Computed values

Calculations on LaScO$_{3}$ (100) covered by Ir (100) with r²SCAN+rVV10 with HSE06 band edges (remark: this method failed a lab check: a barrier's change between two metals on one substrate) yield an electron barrier of 2.57 eV and a hole barrier of 3.27 eV.

With r²SCAN, we obtain for TaMo (Cmmm) a density of 13.77 g/cm³, an energy above competing phases of 94 meV/atom, a cohesive energy of 6.90 eV/atom and a states at Fermi level of 0.70 per eV per atom.

Calculations on P63/mmc Ta2AlC(0001) on R-3m CaCN2(11-20), fit 3 with r²SCAN+rVV10 yield a shortest distance across of 2.03 Å and an interface dipole of 2.67 eV.

With r²SCAN+rVV10, we obtain for Au (100) on a NdSF (001) substrate (remark: this method failed a lab check: work of separation) a work of separation of 0.954 J/m².

With HSE06 with spin–orbit coupling, we obtain for the interface of Al$_{0.625}$In$_{0.375}$As with Al$_{0.25}$Ga$_{0.75}$As$_{0.25}$Sb$_{0.75}$ on InP(001) an electron barrier from the first layer into the second of 0.236 eV, a hole barrier from the first layer into the second of -0.848 eV, a calculated first layer's gap of 1.61 eV and a calculated second layer's gap of 0.999 eV.

With HSE06 with spin–orbit coupling, we obtain for AlAs0.5Sb0.5/In0.375Al0.625As on InP(001) an electron barrier from the first layer into the second of -0.234 eV, a hole barrier from the first layer into the second of 0.279 eV, a calculated first layer's gap of 1.57 eV and a calculated second layer's gap of 1.61 eV.

Calculations on Cu (111) on a MgTe (10-10) substrate with r²SCAN+rVV10 (remark: this method failed a lab check: work of separation) yield a work of separation of 1.13 J/m².

Calculations on Na (100) on a CuFeO$_{2}$ (01-12) substrate with r²SCAN+rVV10 (remark: this method failed a lab check: work of separation) yield a work of separation of 1.05 J/m².

With r²SCAN+rVV10, we obtain for Ti$_{2}$N (110) on a CoB (210) substrate a work of separation of 4.56 J/m², a shortest distance across of 2.23 Å and a contact potential of -1.93 eV.

Calculations on Fm-3m MgSe(100) on P42/mnm SnO2(100) with r²SCAN+rVV10 yield a work of separation of 0.597 J/m², a shortest distance across of 2.00 Å and an interface dipole of -0.874 eV.

Calculations on the interface of AlSb with Ga$_{0.375}$Al$_{0.625}$Sb on InAs$_{0.6875}$Sb$_{0.3125}$(001) with HSE06 with spin–orbit coupling yield an electron barrier from the first layer into the second of -0.0342 eV, a hole barrier from the first layer into the second of -0.194 eV, a calculated first layer's gap of 1.44 eV and a calculated second layer's gap of 1.21 eV.

With r²SCAN+rVV10 with HSE06 band edges, we obtain for MnF$_{2}$ (100) covered by Ti$_{3}$AlN (110) (remark: this method failed a lab check: a barrier's change between two metals on one substrate) an electron barrier of 2.12 eV and a hole barrier of 2.70 eV.

With r²SCAN+rVV10, we obtain for F-43m CdS(110) on Pmc21 AlInN2(100) [wurtzite (11-20)] a work of separation of 1.17 J/m², a shortest distance across of 2.21 Å and an interface dipole of 0.272 eV.

With r²SCAN+rVV10 with HSE06 band edges, we obtain for the SrMg$_{2}$N$_{2}$ (0001)/YSF (0001) heterojunction a valence offset (film less substrate) of 1.61 eV and a conduction offset (film less substrate) of 1.02 eV.

Calculations on the Ge (001)–LaGe interface with r²SCAN with HSE06 band edges yield an electron barrier of 0.412 eV and a hole barrier of 0.240 eV.

Calculations on a film of RuAl (110) on WC-terminated W$_{2}$C (110) with r²SCAN+rVV10 yield a work of separation of 4.45 J/m², a work of adhesion (at most twice the metal's surface energy) of 4.45 J/m², a contact angle of 49.7 degrees and a spacing of 1.46 Å.